First-principles data

tetragonal Cd2AsCl (I-42d); r²SCAN; me*: 0.12 mₑ
rhombohedral CsAgF2 (R-3m); r²SCAN (remark: without LO-TO splitting); highest Γ-point phonon frequency: 477 cm-1
rhombohedral GaBAs2 (R3m), biaxial ε∥ = +1%, (10-10) plane; mBEEF; average volume per atom: 18 Å³/atom
tetragonal Cs2CaCdBi2 (P-4m2); r²SCAN; calculated band gap Eg: 0.6 eV
Ca2Cd2ZnTe5 (R3m); HSE; formation enthalpy: -0.9 eV atom⁻¹
monoclinic Na2TlInBr4 (P2/m); r²SCAN; average volume per atom: 31 Å³/atom
tetragonal ordered AlP0.75As0.25 (I-42m); PET-OMat-S (machine-learned potential); single-crystal elastic constant C44: 57.89 GPa; Hill-averaged Poisson ratio: 0.259; Vickers hardness (empirical model): 6.806 GPa; isotropic aggregate VP: 7.218 km s⁻¹; polycrystalline transverse sound velocity: 4.114 km s⁻¹; Debye temperature (elastic): 489.6 K
monoclinic Tl4IrO4 (C2/m); r²SCAN (remark: doubtful: two programs disagree under PBEsol); density of states within about 0.2 eV of the Fermi energy: 0.138 states/eV per atom
tetragonal EuLa2O4I (P4/mmm); MACE-MPA-0 (machine-learned potential); lowest Γ-point phonon frequency excluding acoustic modes (imaginary reported as negative): 24.60 cm-1
monoclinic ordered In0.5Ga0.5Y2P3 (Cm); r2SCAN+SOC (remark: doubtful: it includes the strain energy of another functional's geometry); formation enthalpy: -1.1 eV atom⁻¹
GeSi3 (P-4m2), at 0.5 GPa; MVS; calculated minimum direct band gap: 1.011 eV
monoclinic ScAg3As2O8 (C2/m); M06-2X; calculated band gap Eg: 6.1 eV